Computed values

| Formula | System | Functional | Bond length B-O (at the defect) [Å] |
|---|---|---|---|
| wurtzite beryllium monoxide | B incorporated on the Be sublattice, q = -3, point group C1 | RPBE at r2SCAN's lattice | 1.414 |